Simulation summary

| Formula | Case | Method | Remark | Solute binding energy relative to a substitutional site in bulk Ru, negative if bound [eV] |
|---|---|---|---|---|
| Ru (hcp) sigma-7 (21-30)[0001] symmetric tilt boundary containing Sb | substituting for Ru 1.1 Å from the boundary plane, one solute atom per 0.61 nm² | r²SCAN | this method missed its lab check | -0.99 |